DFT results

r2SCAN with HSE06 band edges gives interstitial C in α-Ga2O3 in R-3c (remark: a lower state may be missing; a charge may not be stable; a further charge may be stable) a highest stable charge of 4 e and a lowest stable charge of -2 e.

rev-vdW-DF2 gives H* on Si-terminated tetragonal MoSi2(112) with additional Si preadsorbed at a coverage of 9.7 nm⁻² (1.24 nm² cell) (remark: this method missed its lab check on clean surfaces; the surface itself rearranges; the layer has a lower arrangement that the search missed) a formation energy (against H2(g)) of -0.49 eV and a change in adsorption energy from the clean surface (positive if weaker) of 0.03 eV.

HSE06-D3(BJ)//r2SCAN+rVV10 with a CCSD(T) cluster correction predicts that the reaction GeH3CH3(g) → GeH2CH3* + H* (dissociative adsorption) at the two atoms of one dimer (bare Si and bare Si) on 2×1-reconstructed Si(001), otherwise Cl-terminated (2.36 nm² cell) (remark: not checked against measurements) has an adsorption energy before reaction (negative if bound) of -0.80 eV and a reaction energy (from the separated reactants to the product) of -2.69 eV.

ωB97M-V/C-PCM//B3LYP-D4 gives the Ge-Ge bond oxidation by aqueous H2O2 in wet etching of germanium (modeled as a GeH2(GeH3)-GeH3 cluster) (3 further explicit waters, etchant at 1 mol/L, one-step oxidation) (remark: this method missed its lab check; probably too high, as this functional overestimates saddles with a long O-O bond) a Gibbs energy of the transition state relative to the separated reactants (2 Ge-O bonds form, Ge-Ge breaks, O-O breaks and 4 H transfers, 25 °C) of 179.6 kJ/mol.

LAK on r2SCAN geometries predicts that a Ga atom (bonded to 4 O; 3.78 Å from the defect) at interstitial H (charge -1; as H on metal; nearest metals Zn at 1.7 Å, Ga at 1.7 Å, Zn at 2.3 Å, Zn at 2.7 Å and Ga at 3.1 Å) in amorphous In-Ga-Zn-O (In:Ga:Zn = 4:1:1) (remark: such values missed their lab check; a learned potential made the glass; usually not the lowest form at this charge) has a quadrupole coupling C_Q of ⁷¹Ga of 18.9 MHz.

ωB97M-V//ωB97X-D3(BJ) predicts that gaseous IrH2F2 (name: difluorodihydridoiridium) has a change in the cation's energy on relaxing from the neutral's geometry (the cation is rearranged) of -0.66 eV and a change in the anion's energy on relaxing from the neutral's geometry of -0.44 eV.

ωB97M-V/SMD//B3LYP-D4 with no outer waters predicts that aqueous-phase [Ga(C6H5O3)(H2O)4]2+ (octahedral, singlet, ligand bound by 1 carbonyl O and 1 phenolic O; ligand, in any protonation state: maltolate) has an intrinsic atomic orbital charge on Ga of 1.37 e, an intrinsic atomic orbital charge on the maltolate ligand of -0.32 e, a mean intrinsic atomic orbital charge per water ligand of 0.24 e and an intrinsic atomic orbital charge on the most positive H of 0.456 e.

r2SCAN predicts that a Cr atom occupying a Hf lattice site (Cr_Hf) in monoclinic hafnia (net spin 2 μB at charge 0 and 3 μB at charge -1) (remark: such values missed their lab check) has an emission width at 0 K (electron capture at charge 0) of 0.58 eV.

ωB97M(2)//PBE0-D3(BJ) gives the gas-phase reaction SiI3CH2CHCH2 → SiI2CHCHCH2 + HI (remark: not checked against measurements) a reaction enthalpy at 298 K of 287.9 kJ/mol.

PBE0-D3(BJ)//ωB97X-D3(BJ) gives the gas-phase ion-pair formation e⁻ + AlCp → Al⁺ + Cp⁻ + e⁻ (remark: not checked against measurements) a thermochemical threshold energy at 0 K of 8.33 eV.

PBEsol ΔSCF on r2SCAN+rVV10 geometries gives a surface Ru atom (bonded to 2 H and 9 Ru; level with the adsorbate-free surface's top heavy atom) beside reacted Sn(NMe2)4 (split into C6H18N3Sn (on Ru) and C2H7N (with H from the slab, with no bond to the surface)) on Ru(0001), with a full layer of H in fcc hollows (coverage 0.99 per nm²) (remark: its lab check passed, but had no case like this; other products may be lower) a core-level Ru 3d5/2 binding energy (from the Fermi level, calibrated to one measured line) of 279.71 eV and a core-level Ru 3d5/2 binding-energy shift (relative to the substrate's own line) of -0.29 eV.

r2SCAN predicts that N at the Σ11 (113)[1-10] symmetric tilt grain boundary in fcc Cu (most stable site, one solute atom per 0.85 nm²) has a shortest N-Cu distance from the solute of 1.99 Å, a Bader charge of the N solute of -1.24 e and a Voronoi volume of the N solute of 7.6 Å³.

r2SCAN+rVV10 predicts that wurtzite-structure ZnO with 33.3% of its cation sites occupied by Cd (stress-free, one quasi-random Zn32Cd16O48 cell) has a volume per cation site of 25.97 Å³, a c/a ratio of 1.596 and a mean internal parameter u of 0.3826.

r2SCAN+rVV10//rev-vdW-DF2 gives CH2C(C)CH adsorbed on the (100) facet of RuAl with Al as the terminating layer (remark: the same calculation in rev-vdW-DF2 missed its lab check) a formation energy (against CH4(g) and H2(g)) of 6.69 eV.

rev-vdW-DF2 predicts that the surface reaction MoCl4* + B* ⟶ MoCl3* + BCl* on the Mo(110) slab (remark: further bonds break past the saddle) has a Mo-Cl distance in the transition state (breaking bond) of 3.39 Å, a Cl-B distance in the transition state (forming bond) of 1.85 Å, a magnitude of the transition state's imaginary frequency (rigid slab) of 51 cm-1, a net Bader charge on the adsorbate in the transition state of -1.92 e and a zero-point correction to the forward barrier of -0.02 eV.

rev-vdW-DF2 on r2SCAN+rVV10 geometries predicts that the reaction Si-O + H2O → Si-OH + H-O of one molecule with one Si-O bond in Hf2Si2O5N2 (amorphous) (at one 1.64 Å bond picked for a low transition state, with the attacked Si bonded to 3 O and 1 N, and the leaving O to 1 Si and 2 Hf at angles of 90° and 138° to the bond) (remark: barely checked against measurements; a learned potential made the glass; other bonds change too; probably about 0.2 eV too low, to judge by coupled cluster on molecules; the search is unsure in glasses with a metal; the attacked bond doesn't fully break) has a transition-state energy (relative to the free gas and the empty glass) of -0.08 eV.

ωB97M-V with measured sublimation enthalpies predicts that the reaction Rh(CH2CHCH2)3(g) + 9 HCOOH(g) → Rh(s) + 18 CO(g) + 33/2 H2(g) (remark: this method missed its lab check) has a reaction enthalpy at 298 K of 12.59 eV.

harmonic transition-state theory on RPBE//rev-vdW-DF2 predicts that the reaction CH3NH2* → CH3NH* + H* on Al-terminated Al3Ta(110) has a log10 of the forward rate constant in s⁻¹ (200 °C) of 1.9, a log10 of the forward rate constant in s⁻¹ (300 °C) of 3.9, a log10 of the forward rate constant in s⁻¹ (400 °C) of 5.3 and a log10 of the reaction probability per collision from the gas (300 °C) of -7.9.

CCSD(T)//ωB97X-D3(BJ) predicts that gas-phase negative ion formation via e⁻ + BHFCl → BHF⁻ + Cl (remark: not checked against measurements) has a thermochemical threshold energy at 0 K of 4.95 eV.

rev-vdW-DF2//r2SCAN+rVV10 predicts that the reaction [C4H12NSi]* + Mo(MeCp)(CO)2(NO) → [C4H12NSi]Mo(MeCp)(CO)(NO)* + CO (Mo(MeCp)(CO)2(NO) = dicarbonyl(methylcyclopentadienyl)(nitrosyl)molybdenum) at a full inhibitor layer of bis(dimethylamino)dimethylsilane (bound by SiMe2(NMe2)2 + H* → SiC4H12N* + C2H7N; 1.8 per nm²), less one molecule per cell, on amorphous Al2O3 with 7.2 OH per nm² (1.11 nm² cell) (remark: not checked against measurements; an unconfirmed saddle; one patch of a glass that a learned potential made; the slab has a lower form) has a transition-state energy (relative to the separated reactants) of 1.20 eV and an activation barrier (from the adsorbed state) of 2.08 eV.

CCSD(T)//ωB97X-D3(BJ) predicts that the reaction GaH3(C2H4)(g) + e⁻ → GaH2(C2H4)(g) + H⁻(g) (remark: not checked against measurements) has a thermochemical threshold energy at 0 K of 2.29 eV.

r2SCAN ΔSCF on r2SCAN+rVV10 geometries predicts that a Sn atom (bonded to 4 N, and to 2 O of the surface) of intact adsorbed Sn(NMe2)4 on clean amorphous InGaZnO4 (coverage 0.86 per nm²) (remark: its lab check passed, but had no case like this; one small patch, and a learned potential made the glass; its calibration, in a metal, may not carry over) has a core-level Sn 3d5/2 binding energy (from the vacuum level of the adsorbate-free surface, calibrated to one measured line) of 492.46 eV.

CCSD(T)//ωB97X-D3(BJ) predicts that the gas-phase dissociation GaEtCl → GaEt + Cl (remark: not checked against measurements) has a bond dissociation energy at 0 K of 2.95 eV.

PBEsol on r2SCAN geometries predicts that Cu impurity in V2N (divanadium nitride) in P-31m (rich limits set by the pure elements or spontaneous vacancies, ignoring other compounds) (remark: not checked against measurements) has an equilibrium activation energy of diffusion as an interstitial, from its most stable site (V-rich) of 3.19 eV and an equilibrium activation energy of diffusion as an interstitial, from its most stable site (N-rich) of 4.87 eV.